DFT results

silicon carbide (space group F4̄3m), interstitial C at the core of the pure-edge Lomer dislocation with Si core atoms, Burgers vector 1/2⟨110⟩, line along ⟨110⟩, glide plane (001), core structure: 5/7 ring, one defect per 12.3 Å of line / HSE06 on r2SCAN geometries (remark: the same calculation in r2SCAN missed its lab check in Si; the crystal between the cell's cores is strongly sheared) / segregation energy to the dislocation with EF at VBM + 0.34 eV, sign chosen so that positive means attraction: 3.74 eV / segregation energy to the dislocation with EF at VBM + 2.18 eV, sign chosen so that positive means attraction: 4.40 eV
indium phosphide (space group F4̄3m), substitutional S on the P site at the P-core 30° Shockley partial, Burgers vector 1/6⟨112⟩, line along ⟨110⟩, glide plane (111), core structure: glide set, with its core atoms paired along the line, one defect per 16.7 Å of line / r²SCAN (remark: this method missed its lab check in Si; includes the potential of a charged line, which depends on the cell) / defect–dislocation binding energy for q = +1, positive for attraction: 0.04 eV
gallium arsenide (space group F4̄3m), Ni substituting for Ga at the As core of the Lomer edge dislocation, Burgers vector 1/2⟨110⟩, line along ⟨110⟩, glide plane (001), core structure: 5/7 ring, one defect per 16.0 Å of line / HSE06 on r2SCAN geometries (remark: the same calculation in r2SCAN missed its lab check in Si; may be much too strong, as the cell's other dislocations add to the shear; includes the potential of a charged line, which depends on the cell; the crystal between the cell's cores is strongly sheared) / segregation energy to the dislocation with EF at VBM + 0.28 eV, sign chosen so that positive means attraction: 0.80 eV / segregation energy to the dislocation with EF at VBM + 0.69 eV, sign chosen so that positive means attraction: 0.83 eV
carbon (space group Fd3̄m), B interstitial at the 30° Shockley partial dislocation, Burgers vector 1/6⟨112⟩, line along ⟨110⟩, glide plane (111), core structure: glide set, with its core atoms paired along the line, one defect per 10.1 Å of line / r²SCAN (remark: this method missed its lab check in Si; the core shifts or is rebuilt, so it depends on the defects' spacing) / defect–dislocation binding energy at midgap EF, q = 0 at the core and q = -1 in the bulk, positive for attraction: 5.56 eV / defect–dislocation binding energy for q = +1, positive for attraction: 6.35 eV / defect–dislocation binding energy for q = 0, positive for attraction: 5.81 eV / defect–dislocation binding energy for q = -1, positive for attraction: 5.35 eV
Si (space group Fd-3m), interstitial Ca at the Frank partial of interstitial type, Burgers vector 1/3⟨111⟩, line along ⟨110⟩, fault plane (111), core structure: 5/7 ring, with every atom fourfold, one defect per 15.4 Å of line / r²SCAN (remark: this method missed its lab check) / segregation energy to the dislocation with EF at VBM + 0.16 eV, sign chosen so that positive means attraction: 1.95 eV / segregation energy to the dislocation with EF at VBM + 0.42 eV, sign chosen so that positive means attraction: 2.08 eV
gallium phosphide (space group F4̄3m), nickel on the gallium sublattice at the P-core 30° Shockley partial dislocation, Burgers vector 1/6⟨112⟩, line along ⟨110⟩, glide plane (111), core structure: glide set, with its core atoms paired along the line, one defect per 15.4 Å of line / HSE06 on r2SCAN geometries (remark: the same calculation in r2SCAN missed its lab check in Si; includes the potential of a charged line, which depends on the cell) / defect–dislocation binding energy for q = -2, positive for attraction: 1.05 eV
zinc sulfide (space group F4̄3m), P substituting for S at an undissociated screw dislocation, Burgers vector 1/2⟨110⟩, line along ⟨110⟩, core structure: shuffle set, in the middle of a six-membered ring, one defect per 15.2 Å of line / dielectric-dependent r2SCAN hybrid on r2SCAN geometries (remark: the same calculation in r2SCAN missed its lab check in Si) / defect–dislocation binding energy for q = -1, positive for attraction: 0.15 eV
boron arsenide (space group F4̄3m), interstitial O at the core of the 90° Shockley partial dislocation with As core atoms, Burgers vector 1/6⟨112⟩, line along ⟨110⟩, glide plane (111), core structure: glide set, with the double-period reconstruction, one defect per 13.5 Å of line / r²SCAN (remark: this method missed its lab check in Si; the clean core has a lower form, which was corrected for; the core shifts or is rebuilt, so it depends on the defects' spacing; the clean dislocation would itself be charged; includes the potential of a charged line, which depends on the cell) / binding energy to the dislocation, positive if they attract, Fermi level 46% of the way up the gap, charge -2 at the core and 0 in the bulk: 2.47 eV
aluminum (space group Fm3̄m), Al-site V impurity at the 60° dislocation (b = 1/2⟨110⟩), Burgers vector 1/2⟨110⟩, line along ⟨110⟩, glide plane (111), one defect per 8.5 Å of line / RPBE on PBEsol geometries (remark: the same calculation in r2SCAN missed its lab check) / defect–dislocation binding energy, positive for attraction: 0.03 eV
AlN (space group P63mc), C on N's site at the threading screw (c-type) dislocation, Burgers vector [0001], line along [0001], lowest core structure found, one defect per 10.0 Å of line / HSE06 on r2SCAN geometries (remark: the same calculation in r2SCAN missed its lab check in Si) / segregation energy to the dislocation with EF at VBM + 1.8 eV, sign chosen so that positive means attraction: 3.77 eV / segregation energy to the dislocation with EF at VBM + 3.94 eV, sign chosen so that positive means attraction: 1.55 eV
AlAs (space group F-43m), Be on Al's site at the Al core of the 30° Shockley partial, Burgers vector 1/6⟨112⟩, line along ⟨110⟩, glide plane (111), core structure: glide set, with its core atoms paired along the line, one defect per 16.1 Å of line / HSE06 on r2SCAN geometries (remark: the same calculation in r2SCAN missed its lab check in Si; includes the potential of a charged line, which depends on the cell) / segregation energy to the dislocation with EF at VBM + 0.86 eV, sign chosen so that positive means attraction: 1.13 eV / segregation energy to the dislocation with EF at VBM + 1.83 eV, sign chosen so that positive means attraction: -0.11 eV
germanium (space group Fd3̄m), Sb substituting for Ge at the 90° Shockley partial, Burgers vector 1/6⟨112⟩, line along ⟨110⟩, glide plane (111), core structure: glide set, with the single-period reconstruction, one defect per 16.1 Å of line / r²SCAN (remark: this method missed its lab check in Si) / defect–dislocation binding energy at midgap EF, q = -1 at the core and q = +1 in the bulk, positive for attraction: 0.40 eV / defect–dislocation binding energy for q = +1, positive for attraction: 0.22 eV
zinc telluride (space group F4̄3m), sodium on the zinc sublattice at the Te-core 30° Shockley partial dislocation, Burgers vector 1/6⟨112⟩, line along ⟨110⟩, glide plane (111), lowest core structure found, one defect per 17.3 Å of line / HSE06 on r2SCAN geometries (remark: the same calculation in r2SCAN missed its lab check in Si; the core shifts or is rebuilt, so it depends on the defects' spacing; includes the potential of a charged line, which depends on the cell) / defect–dislocation binding energy at midgap EF, q = +1 at the core and q = -1 in the bulk, positive for attraction: 0.34 eV / defect–dislocation binding energy for q = -1, positive for attraction: 0.23 eV
cadmium telluride (space group F4̄3m), interstitial H at the core of the 30° Shockley partial dislocation with Te core atoms, Burgers vector 1/6⟨112⟩, line along ⟨110⟩, glide plane (111), lowest core structure found, one defect per 18.5 Å of line / r²SCAN (remark: this method missed its lab check in Si; includes the potential of a charged line, which depends on the cell) / defect–dislocation binding energy for q = +1, positive for attraction: 1.18 eV
aluminum antimonide (space group F4̄3m), zinc on the aluminum sublattice at the Sb-core 30° Shockley partial dislocation, Burgers vector 1/6⟨112⟩, line along ⟨110⟩, glide plane (111), core structure: glide set, with its core atoms paired along the line, one defect per 17.5 Å of line / r²SCAN (remark: this method missed its lab check in Si; includes the potential of a charged line, which depends on the cell) / segregation energy to the dislocation with EF at VBM + 0.14 eV, sign chosen so that positive means attraction: 0.30 eV / segregation energy to the dislocation with EF at VBM + 0.78 eV, sign chosen so that positive means attraction: 0.30 eV
tungsten (space group Im3̄m), vanadium replacing tungsten at the pure screw (1/2)⟨111⟩ dislocation, Burgers vector 1/2⟨111⟩, line along ⟨111⟩, one defect per 8.2 Å of line / RPBE on PBEsol geometries (remark: the same calculation in r2SCAN missed its lab check) / defect–dislocation binding energy, positive for attraction: 0.04 eV
platinum (space group Fm3̄m), P solute substituting for Pt at the 60° dislocation with Burgers vector 1/2⟨110⟩, Burgers vector 1/2⟨110⟩, line along ⟨110⟩, glide plane (111), one defect per 8.3 Å of line / r2SCAN on PBEsol geometries (remark: this method missed its lab check in other metals) / defect–dislocation binding energy, positive for attraction: 1.80 eV
Mo (space group Im-3m), V on Mo's site at the ⟨100⟩ edge dislocation, Burgers vector ⟨100⟩, line along ⟨011⟩, glide plane (011), one defect per 8.9 Å of line / RPBE on PBEsol geometries (remark: the same calculation in r2SCAN missed its lab check in other metals) / defect–dislocation binding energy, positive for attraction: 0.39 eV
niobium (space group Im3̄m), Ar solute substituting for Nb at the edge dislocation with Burgers vector 1/2⟨111⟩, Burgers vector 1/2⟨111⟩, line along ⟨112⟩, glide plane (110), one defect per 8.0 Å of line / r2SCAN on PBEsol geometries (remark: this method missed its lab check in other metals) / defect–dislocation binding energy, positive for attraction: 1.12 eV
zinc selenide (space group F4̄3m), sodium on the zinc sublattice at the Se-core 30° Shockley partial dislocation, Burgers vector 1/6⟨112⟩, line along ⟨110⟩, glide plane (111), lowest core structure found, one defect per 16.0 Å of line / HSE06 on r2SCAN geometries (remark: the same calculation in r2SCAN missed its lab check in Si; the core shifts or is rebuilt, so it depends on the defects' spacing; includes the potential of a charged line, which depends on the cell) / segregation energy to the dislocation with EF at VBM + 1.03 eV, sign chosen so that positive means attraction: 1.14 eV / segregation energy to the dislocation with EF at VBM + 2.31 eV, sign chosen so that positive means attraction: 0.14 eV